Computed values

r2SCAN+rVV10 gives O2 adsorbed on α-quartz SiO2(10-10) with 7.6 vicinal silanols per nm² (undissociated, 0.76 molecules/nm²) (remark: this method missed its lab check) an adsorption energy (negative if bound) of -0.14 eV. r2SCAN+rVV10//rev-vdW-DF2 predicts that HiPr-amd adsorbed on Ni/Si-terminated NiSi(010) (axes b < a < c) (HiPr-amd: N,N'-diisopropylacetamidine) (remark: the same calculation in rev-vdW-DF2 missed its lab check) has an adsorption energy E_ads (negative = bound) of -2.70 eV and a formation energy w.r.t. CH4(g) + NH3(g) + H2(g) of 4.90 eV. rev-vdW-DF2 gives SiCl3F/Ti5Si3(0001) with mixed Si/Ti termination (remark: this method missed its lab check; the program warned about an electronic state) an adsorption energy E_ads (negative = bound) of -2.38 eV and a ΔEf [HF(g)/SiH4(g)/HCl(g)/H2(g) reference] of -6.02 eV. ωB97M-V//r2SCAN+rVV10 predicts that WCl5 adsorbed on GaN(0001), with NH2 on three in four of the top Ga atoms and NH3 on the rest (coverage 0.95 per nm², intact) (remark: not checked against measurements; the slab has an unscreened polarization field; a bond of the surface opens) has an adsorption energy (negative if bound) of -1.01 eV. optB88-vdW//rev-vdW-DF2 gives CH3OH(ads) on Ir(111) precovered with cyclopentadienyl (Cp) groups at 1.9 per nm² (lateral cell area: 1.61 nm²) (remark: the same calculation in rev-vdW-DF2 missed its lab check on clean surfaces; the layer has a lower arrangement that the search missed) an adsorption energy E_ads (negative = bound) of -0.62 eV. r2SCAN+rVV10 gives dicobalt hexacarbonyl tert-butylacetylene adsorbed on clean Ti(0001) (undissociated, 0.84 molecules/nm²) (remark: this method missed its lab check; partly dissociated, with a bond stretched by over 18%; may include a change of the slab's magnetic state; the slab's magnetism is unchecked; the slab's magnetism is probably much exaggerated; at best metastable, as a reacted form is lower in r2SCAN+rVV10) an adsorption energy (negative if bound) of -13.83 eV. r2SCAN+rVV10 gives CF2 adsorbed on fluorinated hexagonal La2O3(0001) with 15.0 F per nm² (undissociated, 0.83 molecules/nm²) (remark: not checked against measurements; one of several forms of this termination; the surface is metastable, as it has a lower form) an adsorption energy (negative if bound) of -0.60 eV. RPBE//rev-vdW-DF2 predicts that CH3O-precovered (8.6 nm⁻²), Al-terminated Al3Ta(110) with adsorbed AlI3 (lateral cell area: 1.4 nm²) (remark: the same calculation in rev-vdW-DF2 missed its lab check on clean surfaces; an adsorbed state may be short-lived; the layer has a lower arrangement that the search missed) has an adsorption energy E_ads (negative = bound) of 0.19 eV. r2SCAN+rVV10 gives WF6 adsorbed on a fluorinated α-Al2O3(0001) surface bearing 5.1 terminal F/nm² and 5.1 bridging F/nm² (undissociated, 0.73 molecules/nm²) (remark: not checked against measurements) an adsorption energy (negative if bound) of -0.72 eV. HSE06-D3//r2SCAN+rVV10 predicts that SiHMe3 adsorbed on bare Cu2O(111) (undissociated, 0.81 molecules/nm²) (remark: not checked against measurements; at best metastable, as a reacted form is lower in r2SCAN+rVV10) has an adsorption energy (negative if bound) of -1.35 eV. rev-vdW-DF2 predicts that SiH3CH3 on Si-terminated C54 TiSi2(111) with preadsorbed CH3CH(CH3)O (4.4 nm⁻²) (lateral cell area: 1.36 nm²) (remark: this method missed its lab check on clean surfaces; the surface itself rearranges; the layer rearranges into a lower form than its reference; an adsorbed state may be short-lived; the search may have missed a lower arrangement of the layer) has an adsorption energy E_ads (negative = bound) of -0.20 eV. HSE06-D3//r2SCAN+rVV10 predicts that HNMe2 adsorbed on hydroxylated monoclinic ZrO2(001), with 7.5 bridging OH per nm² (undissociated, 0.93 molecules/nm²) (remark: not checked against measurements) has an adsorption energy (negative if bound) of -1.12 eV. r2SCAN+rVV10//rev-vdW-DF2 predicts that H2 adsorbed on Si-terminated PtSi(011) (axes b < a < c) precovered with 6.3 Cl per nm² (1.58 nm² cell) (remark: the same calculation in rev-vdW-DF2 missed its lab check on clean surfaces) has an adsorption energy E_ads (negative = bound) of -0.03 eV. r2SCAN+rVV10//rev-vdW-DF2 gives SiHBr3 adsorbate on the Si-terminated (021) surface of ZrSi2 (axis setting c < a < b) (remark: the same calculation in rev-vdW-DF2 missed its lab check) an adsorption energy E_ads (negative = bound) of -0.49 eV and a formation energy w.r.t. HBr(g) + SiH4(g) + H2(g) of -2.89 eV. rev-vdW-DF2 gives Rh(hfac)(CO)2 adsorbed on Rh(211) precovered with 1.1 hfac per nm² (1.78 nm² cell, hfac: hexafluoroacetylacetonate) (remark: this method missed its lab check on clean surfaces) an adsorption energy E_ads (negative = bound) of -3.35 eV. r2SCAN+rVV10//rev-vdW-DF2 gives CH3NH2 adspecies on the Si termination of Mo5Si3(110) (remark: the same calculation in rev-vdW-DF2 missed its lab check) an adsorption energy E_ads (negative = bound) of -1.17 eV and a formation energy w.r.t. CH4(g) + NH3(g) + H2(g) of -0.03 eV.